Calculated properties

Calculations on Ru1 Yb1 in Pm-3m with r²SCAN yield a largest spin magnetic moment in an atom-centered sphere of 0.64 μB.
Calculations on Ag8 As3 S16 Sb5 in P1 with r²SCAN yield a C11 of 59.9 GPa, a C12 of 24.2 GPa, a C13 of 28.7 GPa, a C22 of 79.6 GPa, a C23 of 34.0 GPa and a C33 of 69.6 GPa.
With r²SCAN, we obtain for B2 La1 Rh3 in P6/mmm a Re(ε) at 633 nm of -2.0 and an imaginary permittivity ε″ at 633 nm of 17.
Calculations on Y2RuSn2 in C2/m with r²SCAN yield a Re(ε) at 633 nm of 2.0 and an imaginary permittivity ε″ at 633 nm of 17.